With r2SCAN, we obtain for near-interface oxygen vacancy in a-SiO$_{2}$/a-InGaZnO$_{4}$, structural model 2 (0.4 Å into the a-SiO$_{2}$ from interface 1) (remark: one site in one model; a metastable level in HSE06; includes a wider rearrangement of the stack; an unsure charge correction; the same calculation in HSE06 missed its lab check) an ε(+2/+1) − E$_{VBM}$, a-InGaZnO$_{4}$ of 0.92 eV.

Calculations on nitrogen substituting for oxygen near the interface of amorphous Al$_{2}$O$_{3}$ on amorphous InGaZnO$_{4}$ (a-Al$_{2}$O$_{3}$ side, 0.4 Å from interface 2, local coordination 2 Al + 2 In) with r2SCAN (remark: one site in one model; the glass itself may hold the carrier; includes a wider rearrangement of the stack; the same calculation in HSE06 missed its lab check) yield an ε(+2/-1) − E$_{VBM}$, a-InGaZnO$_{4}$ of 1.02 eV.

Calculations on an O vacancy with 2 Al in place of 2 Hf beside it near the interface of amorphous HfO2 on amorphous InGaZnO4 (0.0 Å into the amorphous HfO2 from interface 1) with r2SCAN (remark: one site in one model; one charge is only metastable; the glass itself may hold the carrier; the defect moves or rebonds away from this site; includes a wider rearrangement of the stack; an unsure charge correction; the same calculation in HSE06 missed its lab check) yield an ε(+1/0) − E$_{VBM}$, a-InGaZnO$_{4}$ of -0.04 eV.